r2SCAN+rVV10 run on chalcopyrite MgSnAs2 in I-42d finished: magnetic moment per atom = 0.00 μB per atom
DFT (r2SCAN) run on Sm2Ir2Cu in Immm (remark: 4f moments left out) finished: magnetic moment per atom = 0.00 μB per atom
r2SCAN+D4 run on SbTe2 in P-3m1 finished: magnetic moment per atom = 0.00 μB per atom
hybrid DFT (HSE06) run on W17O47 in P2/m finished: magnetic moment per atom = 0.03 μB per atom
r2SCAN+U run on YCr(BO3)2 in R-3 (remark: the magnetic order is undecided) finished: magnetic moment per atom = 0.30 μB per atom
hybrid DFT (HSE06) run on KLa2NbO6 in C2/m finished: magnetic moment per atom = 0.00 μB per atom
DFT (r2SCAN) run on ScNb2O6 in P21/c (remark: the magnetic order is undecided) finished: magnetic moment per atom = 0.10 μB per atom
r2SCAN+rVV10 run on Mg2Ga2SeS4 in P-3m1 finished: magnetic moment per atom = 0.00 μB per atom
DFT (r2SCAN) run on Ca3Zn2Ge3 in Cmcm finished: magnetic moment per atom = 0.00 μB per atom
DFT (r2SCAN) run on Rb3Ag2F6 in I4/mmm finished: magnetic moment per atom = 0.00 μB per atom
hybrid DFT (HSE06) run on CdBeS2 in I-42d finished: magnetic moment per atom = 0.00 μB per atom
DFT (r2SCAN) run on fcc Pd finished: magnetic moment per atom = 0.42 μB per atom
DFT (r2SCAN) run on NbV2C in P63/mmc finished: magnetic moment per atom = 0.00 μB per atom
r2SCAN+rVV10 run on Zr4AsTe5 in C2/m finished: magnetic moment per atom = 0.00 μB per atom
DFT (r2SCAN) run on Pd3Te8 in R-3 finished: magnetic moment per atom = 0.00 μB per atom
r2SCAN+rVV10 run on Rh4In3Ga in Im-3m finished: magnetic moment per atom = 0.00 μB per atom
DFT (r2SCAN) run on wurtzite-derived orthorhombic ZnSnN2 in Pna21 finished: magnetic moment per atom = 0.00 μB per atom
DFT (r2SCAN) run on BN in F-43m finished: magnetic moment per atom = 0.00 μB per atom
rev-vdW-DF2 run on In3Te2Se2 in C2/m finished: magnetic moment per atom = 0.00 μB per atom
DFT (r2SCAN) run on Sr2Pt2In in C2/c finished: magnetic moment per atom = 0.00 μB per atom
DFT (r2SCAN) run on Ca4GeO6 in R-3c finished: magnetic moment per atom = 0.00 μB per atom
DFT (r2SCAN) run on RhGa5 in I4/mcm finished: magnetic moment per atom = 0.00 μB per atom
hybrid DFT (HSE06) run on KTbTe4 in P4/nbm (remark: 4f moments left out) finished: magnetic moment per atom = 0.00 μB per atom
r2SCAN+rVV10 run on Li2Sr3Bi3 in Cmcm (remark: the magnetic order is undecided) finished: magnetic moment per atom = 0.10 μB per atom